DFT results

At the transition-state theory on rev-vdW-DF2//r2SCAN+rVV10 level, the reaction O-H* + SiH(NMe2)3 → O-Si(NMe2)3* + H2 (SiH(NMe2)3 = tris(dimethylamino)silane) on model SiOCH: methylated a-SiO2, 2.8 Si-CH3 nm⁻², 1.4 OH nm⁻² (lateral cell area 1.45 nm², under 10 Pa of gas) (remark: this method missed its lab check on sticking probabilities; one patch of a glass that a learned potential made; the slab may have a lower form; with estimated vibrations) shows a base-10 logarithm of the per-site net rate in s⁻¹ at 150 °C, assuming no competing reactions of -14.7, a base-10 logarithm of the per-site net rate in s⁻¹ at 250 °C, assuming no competing reactions of -12.5, a base-10 logarithm of the per-site net rate in s⁻¹ at 350 °C, assuming no competing reactions of -11.0 and a base-10 logarithm of the per-site net rate in s⁻¹ at 450 °C, assuming no competing reactions of -9.9.